Calculated properties

Q: What does r²SCAN+rVV10 give for a neutral Pt vacancy defect (next to 8 Al, 1 Ni, 4 Pt and 1 Ru) in RuPt2Ni2Al5 [#99] (pure-element reservoirs, 40-atom supercell)?
A: The formation energy is 1.98 eV.

Q: What does PBEsol give for Ba at the Ta position in WC-type TaN (1/18 substitution)?
A: The density of states within about 0.4 eV of the Fermi level is 0.194 states/eV per atom.